First-principles data

compound  space group  case  theory  remark  γ_surf [J/m²]
Ga₂V₂Nb(001) surface  C2/m  thickness t = 14.5 Å  r2SCAN-L  doubtful: it includes the strain energy of another functional's geometry  2.5
Cu₅CoY₆(001) surface  Immm  thickness t = 21.6 Å  DFT-LDA  doubtful: it includes the strain energy of another functional's geometry  1.2
LaSeO₃F(001) surface  P2₁/m  thickness t = 13.4 Å  DFT (PBEsol)  -  0.5
Mo₃TaTi₂(112̄0) surface  P3m1  thickness t = 6.8 Å  DFT (r2SCAN)  -  2.5
GaAsO4  C2221  (110) surface, 10.0 Å film  HSE12s  doubtful: it includes the strain energy of another functional's geometry  0.9
LaC₈(101̄1) surface  P6/mmm  thickness t = 9.5 Å  HSEsol  doubtful: it includes the strain energy of another functional's geometry  1.7
CrBa₃N₃(0001) surface  P6₃/m  thickness t = 13.5 Å  OFR2  doubtful: it includes the strain energy of another functional's geometry  0.6
Nb₁₀Ti(001) surface  C2/m  thickness t = 12.3 Å  HISS  doubtful: it includes the strain energy of another functional's geometry  2.7